Calculated properties

* zincblende SiGe [#216], V_Si–P_Ge complex, an ordered alloy, charge 0, spin 1/2, about Cs symmetry, nucleus: Ge with 4 Si at 2.40 to 2.41 Å, 3.99 Å from the atom with the most spin, mean of 2 alike: PBEsol on HSE06 geometries (remark: the isotropic part lacks core polarization) isotropic ⁷³Ge hyperfine constant -9.28 MHz, anisotropic ⁷³Ge hyperfine coupling constant b (A∥ = a + 2b) -1.92 MHz
* diamond-cubic Ge, Fᵢ–V_Ge complex, at the measured lattice, charge -2, spin 1/2, about C1 symmetry, nucleus: Ge with 4 Ge at 2.46 to 2.52 Å, 2.52 Å from the atom with the most spin: PBEsol on HSE06 geometries (remark: probably depends on the cell's size; sensitive to the k-mesh; rough, as it's sensitive to the k-mesh; the isotropic part lacks core polarization) isotropic ⁷³Ge hyperfine constant -19.2 MHz, anisotropic ⁷³Ge hyperfine coupling constant b (A∥ = a + 2b) -2.24 MHz